Simulation summary

Calculations on an F atom (bonded to Si of the surface; one of 2 alike) of reacted ClF3 (split into ClF (with no bond to the surface) and 2 × F (on Si)) on Si(111), with one H on each top Si atom (coverage 0.87 per nm²) with r2SCAN ΔSCF on r2SCAN+rVV10 geometries (remark: not checked against measurements; other products may be lower) yield a shift in fluorine 1s binding energy from the average for nonequivalent fluorine atoms bonded to chlorine in ClF3 vapor of -3.04 eV, an initial-state part of the F 1s shift (relative to F bonded to Cl in gaseous ClF3, the mean over its unlike such atoms) of -1.57 eV and a final-state (screening) part of the F 1s shift (relative to F bonded to Cl in gaseous ClF3, the mean over its unlike such atoms) of -1.47 eV.

With r2SCAN ΔSCF on r2SCAN+rVV10 geometries, we obtain for an F atom (bonded to Al of the surface) of intact adsorbed ClF3 on amorphous Al2O3 surface with F at an areal density of 7.2 atoms/nm² (coverage 0.90 per nm²) (remark: not checked against measurements; one small patch, and a learned potential made the glass; the surface is metastable, as it has a lower form; partly dissociated, with a bond stretched by over 18%; a bond of the surface opens) a F 1s core-level binding energy shift ΔE_B referenced to F in the 1.71 Å F–Cl bond of the free ClF3 molecule of -0.40 eV, an initial-state part of the F 1s shift (relative to F bonded to Cl in gaseous ClF3, 1.71 Å from its heavy neighbour) of 0.36 eV and a final-state (screening) part of the F 1s shift (relative to F bonded to Cl in gaseous ClF3, 1.71 Å from its heavy neighbour) of -0.76 eV.

With PBEsol ΔSCF on r2SCAN+rVV10 geometries, we obtain for an F atom (bonded to Ti; accepting an H bond from O; one of 4 alike) of intact adsorbed TiF4 on α-cristobalite SiO2(101) with 4.9 single silanols per nm² (coverage 0.61 per nm²) (remark: not checked against measurements) a F 1s core-electron binding energy shift (ΔCEBE) relative to F bound to Ti in an isolated TiF4 molecule of -1.91 eV.

Calculations on an F atom (bonded to C; one of 6 alike) of intact adsorbed octafluorocyclobutane on pristine (-111) facet of m-HfO2 (coverage 0.76 per nm²) with PBEsol ΔSCF on r2SCAN+rVV10 geometries (remark: not checked against measurements) yield a F 1s core-electron binding energy shift (ΔCEBE) relative to F bound to C in an isolated C4F8 molecule of -0.34 eV.

Calculations on an F atom (bonded to Zn and Ga of the surface) of reacted CF2 (split into CF (on Ga and O) and F (on Ga and Zn)) on bare amorphous InGaZnO4 substrate (coverage 0.86 per nm²) with HSE06 ΔSCF on r2SCAN+rVV10 geometries (remark: not checked against measurements; one small patch, and a learned potential made the glass; other products may be lower) yield a F 1s core-electron binding energy shift (ΔCEBE) relative to F bound to C in an isolated CF2 molecule of -5.31 eV.

With r2SCAN ΔSCF on r2SCAN+rVV10 geometries, we obtain for an F atom (bonded to 2 Zr of the surface) of reacted hexafluorobutadiene (split into C4F4 (on O and Zr) and 2 × F (on Zr)) on pristine (-111) facet of m-ZrO2 (coverage 0.75 per nm²) (remark: not checked against measurements; other products may be lower) a F 1s core-level binding energy shift ΔE_B referenced to F in the 1.35 Å F–C bond of the free C4F6 molecule of -4.68 eV, an initial-state part of the F 1s shift (relative to F bonded to C in gaseous C4F6, 1.35 Å from its heavy neighbour) of -2.47 eV and a final-state (screening) part of the F 1s shift (relative to F bonded to C in gaseous C4F6, 1.35 Å from its heavy neighbour) of -2.21 eV.